According to r²SCAN+rVV10 shifted to the HSE06 gap, C16H10CuN12 in P-1 has a threshold energy for direct absorption of 1 per micrometer of 3.54 eV, a calculated blueshift of the absorption onset from the bandgap of 0.01 eV, a threshold energy for direct absorption of 10 per micrometer of 4.99 eV, a direct absorption coefficient at 589 nm of 0.00 per μm and an ideal PCE at 0.5 μm absorber thickness (direct transitions only) of 1.1 %. At the DFT (r2SCAN) level, Au5InBi in P4/mmm shows a compression modulus of 102 GPa. At the DFT (r2SCAN) level, Ba2CuReO6 in R-3m shows an electron effective mass of 1.80 m_0. According to r²SCAN+U, LaCrGeO5 in Pbam has an electron occupation of the 5d subshell per lanthanum atom of 1.1, a centroid of the occupied La 5d PDOS (E_VBM = 0) of -3.79 eV, an electron occupation of the 4f subshell per lanthanum atom of 0.2, a centroid of the occupied La 4f PDOS (E_VBM = 0) of -2.82 eV, an electron occupation of the 3d subshell per chromium atom of 4.1 and a centroid of the occupied Cr 3d PDOS (E_VBM = 0) of -2.34 eV.